DFT results

hexagonal NbNiSi (space group P6̄2m); WC; density of states within about 0.2 eV of the Fermi energy 0.804 states/eV per atom
trigonal PbAl₂Si₂O₈ (space group P3̄); r2SCAN+rVV10; calculated smallest direct gap 4.748 eV